plasma-free ALD of Rh on Rh(111) with (ethylcyclopentadienyl)(1,3-cyclohexadiene)Rh(I) pulsed first, O₂ second and CH₃OH third, doses: 10 Pa for 2 s then 100 Pa for 10 s then 100 Pa for 10 s, with 5 s purges, chd: 1,3-cyclohexadiene / a mean-field microkinetic model on r²SCAN+rVV10//rev-vdW-DF2 (worse than guessing on published processes) (remark: this model missed its lab check; the model has no sink for the precursor's carbon, so any that stays limits growth; the slab's lower magnetic state isn't used; self-limited growth) / net number of Rh atoms deposited per unit area per cycle at 300 °C 2.8 atoms/nm² / net number of Rh atoms deposited per unit area per cycle at 400 °C 2.1 atoms/nm²